Simulation summary

monoclinic Cd₂ZnCl₆ (No. 12), (010) biaxial strain, ε = +1.6%; GLLB-SC; calculated band gap: 6.0 eV
monoclinic Pt₇PdGeSi₇ (No. 6), -0.75% axial strain in the [001] direction; r2SCAN meta-GGA; longest distance from Si to its first shell of neighbours: 2.913 Å; mean transverse strain: 0.262 %